Calculated properties

F-43m GaP with [Sn_Ga] = 1.5×10²¹ cm⁻³ (6.25% of Ga sites), neutral dopants arranged periodically, fixed undoped r2SCAN cell, without spin-orbit interaction / LAK on r2SCAN geometries (remark: not checked against measurements) / doping-induced valence band edge shift (aligned at the host cores) -0.072 eV / VBM spectral weight 99 % / projection of the VBM state onto Sn 1.5 % / shift of the conduction band minimum on doping, referenced to the host atomic cores -0.135 eV / spectral weight retained by the conduction band edge 93 % / percentage contribution of tin to the conduction band minimum (CBM) 11 %
MgZnO2 in space group Pmc2₁ with 3.12% Nb substitution on the Zn sublattice, 6.6×10²⁰ cm⁻³, ordered alloy, periodic dopants in charge state q = 0, undoped lattice parameters from r2SCAN, w/o SOC / TASK on r2SCAN geometries (remark: not checked against measurements) / doping-induced valence band edge shift (aligned at the host cores) -0.012 eV / VBM spectral weight 92 % / projection of the VBM state onto Nb 0.0 % / Ev(minority spin) − Ev(majority spin) 0.000 eV / shift of the conduction band minimum on doping, referenced to the host atomic cores -0.055 eV / spectral weight retained by the conduction band edge 97 %
ZnSe:Na (F-43m, N_Na = 6.9×10²⁰ cm⁻³, 3.12% of Zn sites), neutral dopants arranged periodically, fixed undoped r2SCAN cell, without spin-orbit interaction / TASK on r2SCAN geometries (remark: not checked against measurements) / doping-induced valence band edge shift (aligned at the host cores) 0.069 eV / VBM spectral weight 93 % / projection of the VBM state onto Na 0.1 % / shift of the conduction band minimum on doping, referenced to the host atomic cores 0.097 eV / spectral weight retained by the conduction band edge 95 % / percentage contribution of sodium to the conduction band minimum (CBM) 0.1 %
Ge (Fd-3m) with Se on 1.56% of the Ge sites (6.8×10²⁰ cm⁻³), periodic array of neutral dopants, at the undoped r2SCAN lattice, no spin-orbit coupling, conduction band edge taken at L / TASK on r2SCAN geometries (remark: not checked against measurements; its carriers are neither clearly free nor bound) / doping-induced valence band edge shift (aligned at the host cores) -0.112 eV / VBM spectral weight 96 % / projection of the VBM state onto Se 2.0 % / shift of the conduction band minimum on doping, referenced to the host atomic cores -0.133 eV / spectral weight retained by the conduction band edge 93 % / percentage contribution of selenium to the conduction band minimum (CBM) 1.9 %
SiGe (F-43m) with Se on 6.25% of the Si sites (1.5×10²¹ cm⁻³), ordered alloy, periodic array of neutral dopants, at the undoped r2SCAN lattice, site symmetry -43m, no spin-orbit coupling / r²SCAN (remark: not checked against measurements; its carriers are neither clearly free nor bound) / doping-induced valence band edge shift (aligned at the host cores) -0.193 eV / VBM spectral weight 92 % / projection of the VBM state onto Se 4.0 %
Pb-doped InGaZnO4 (R3m, 25% of Zn sites substituted, 3.1×10²¹ cm⁻³), layered Ga/Zn ordering, periodically repeated neutral impurities of Cs symmetry, r2SCAN lattice of the pure host crystal, spin-orbit coupling not included / r²SCAN (remark: not checked against measurements; the host is distorted throughout the cell) / doping-induced valence band edge shift (aligned at the host cores) -0.303 eV / VBM spectral weight 78 % / projection of the VBM state onto Pb 1.0 %
AlAs:Zn (F-43m, N_Zn = 6.8×10²⁰ cm⁻³, 3.12% of Al sites), neutral dopants arranged periodically, fixed undoped r2SCAN cell, without spin-orbit interaction / r²SCAN (remark: not checked against measurements) / doping-induced valence band edge shift (aligned at the host cores) 0.109 eV / VBM spectral weight 93 % / projection of the VBM state onto Zn 3.2 % / shift of the conduction band minimum on doping, referenced to the host atomic cores 0.064 eV / spectral weight retained by the conduction band edge 99 % / percentage contribution of zinc to the conduction band minimum (CBM) 1.2 %
In2O3 in the Ia-3 structure with 1.56% substitution of In by Hf (4.8×10²⁰ cm⁻³), neutral dopants periodically arranged on sites of symmetry 2 with 6-fold oxygen coordination, undoped lattice constants from r2SCAN, SOC omitted / TASK on r2SCAN geometries (remark: not checked against measurements; another form is close in energy, and other methods may prefer it) / doping-induced valence band edge shift (aligned at the host cores) -0.023 eV / VBM spectral weight 96 % / projection of the VBM state onto Hf 0.0 % / shift of the conduction band minimum on doping, referenced to the host atomic cores -0.002 eV / spectral weight retained by the conduction band edge 99 % / percentage contribution of hafnium to the conduction band minimum (CBM) 0.4 %
Mo-site-doped 2H-MoS2 (P63/mmc) with an atomic ratio Re/(Mo + Re) of 2% (3.7×10²⁰ cm⁻³), periodically doped bulk layered solid, neutral dopants, cell held at the pristine r2SCAN+rVV10 size and shape, no spin-orbit interaction / TASK on r2SCAN+rVV10 geometries (remark: not checked against measurements; its carriers are neither clearly free nor bound) / doping-induced valence band edge shift (aligned at the host cores) -0.019 eV / VBM spectral weight 99 % / projection of the VBM state onto Re 1.0 % / Ev(minority spin) − Ev(majority spin) 0.007 eV
Ta-doped MgZnO2 (Pmc2₁), 6.25% Ta_Zn, 1.3×10²¹ cm⁻³, chemically ordered alloy, neutral supercell dopants, host r2SCAN lattice constants, m site symmetry, SOC neglected / LAK on r2SCAN geometries (remark: not checked against measurements; another form is close in energy, and other methods may prefer it; its carriers are neither clearly free nor bound) / doping-induced valence band edge shift (aligned at the host cores) -0.052 eV / VBM spectral weight 79 % / projection of the VBM state onto Ta 0.1 %
GaAlAs2 (P-4m2) at a substitutional Cd doping level of 1.4×10²¹/cm³ (12.5% of Ga positions), ordered alloy, periodic dopants in charge state q = 0, undoped lattice parameters from r2SCAN, w/o SOC / TASK on r2SCAN geometries (remark: not checked against measurements) / doping-induced valence band edge shift (aligned at the host cores) 0.188 eV / VBM spectral weight 89 % / projection of the VBM state onto Cd 5.3 % / shift of the conduction band minimum on doping, referenced to the host atomic cores 0.207 eV / spectral weight retained by the conduction band edge 90 % / percentage contribution of cadmium to the conduction band minimum (CBM) 2.5 %
C-doped GaAlAs2 (P-4m2, 3.12% of As sites substituted, 6.8×10²⁰ cm⁻³), ordered alloy, periodic dopants in charge state q = 0, undoped lattice parameters from r2SCAN, w/o SOC / r²SCAN (remark: not checked against measurements) / doping-induced valence band edge shift (aligned at the host cores) 0.043 eV / VBM spectral weight 98 % / projection of the VBM state onto C 1.9 % / shift of the conduction band minimum on doping, referenced to the host atomic cores 0.012 eV / spectral weight retained by the conduction band edge 98 % / percentage contribution of carbon to the conduction band minimum (CBM) 1.2 %
CdTe:Br (F-43m, N_Br = 9.0×10²⁰ cm⁻³, 6.25% of Te sites), periodic doping, neutral charge state, lattice vectors held at pristine r2SCAN+rVV10 values, SOC off / TASK on r2SCAN geometries (remark: not checked against measurements) / doping-induced valence band edge shift (aligned at the host cores) -0.115 eV / VBM spectral weight 92 % / projection of the VBM state onto Br 0.8 % / shift of the conduction band minimum on doping, referenced to the host atomic cores -0.216 eV / spectral weight retained by the conduction band edge 97 % / percentage contribution of bromine to the conduction band minimum (CBM) 1.8 %
wurtzite CdS (P63mc) with Br on 1.39% of the S sites (2.8×10²⁰ cm⁻³), periodic array of neutral dopants, at the undoped r2SCAN+rVV10 lattice, no spin-orbit coupling / LAK on r2SCAN geometries (remark: not checked against measurements) / doping-induced valence band edge shift (aligned at the host cores) -0.019 eV / VBM spectral weight 98 % / projection of the VBM state onto Br 0.1 % / shift of the conduction band minimum on doping, referenced to the host atomic cores -0.026 eV / spectral weight retained by the conduction band edge 99 % / percentage contribution of bromine to the conduction band minimum (CBM) 0.4 %
Cl-doped MgZnO2 (Pmc2₁), 3.12% Cl_O, 1.3×10²¹ cm⁻³, ordered alloy, periodic array of neutral dopants, site beside 2 Mg and 2 Zn, at the undoped r2SCAN lattice, site symmetry m, no spin-orbit coupling / r²SCAN (remark: not checked against measurements; another form is close in energy, and other methods may prefer it) / doping-induced valence band edge shift (aligned at the host cores) -0.047 eV / VBM spectral weight 92 % / projection of the VBM state onto Cl 0.4 % / shift of the conduction band minimum on doping, referenced to the host atomic cores 0.007 eV / spectral weight retained by the conduction band edge 98 % / percentage contribution of chlorine to the conduction band minimum (CBM) 1.5 %
Se-site-doped 2H-MoSe2 (P63/mmc) with an atomic ratio Te/(Se + Te) of 1% (3.2×10²⁰ cm⁻³), periodically doped bulk layered solid, neutral dopants, cell held at the pristine r2SCAN+rVV10 size and shape, no spin-orbit interaction / LAK on r2SCAN+rVV10 geometries (remark: not checked against measurements) / doping-induced valence band edge shift (aligned at the host cores) 0.001 eV / VBM spectral weight 100 % / projection of the VBM state onto Te 0.3 % / shift of the conduction band minimum on doping, referenced to the host atomic cores -0.006 eV / spectral weight retained by the conduction band edge 99 % / percentage contribution of tellurium to the conduction band minimum (CBM) 0.4 %